DFT results

| Crystal | Space group | Method | E$_f$ [eV/atom] |
|---|---|---|---|
| Mg12RhIn3 | P4/mmm | r2SCAN meta-GGA | -0.14 |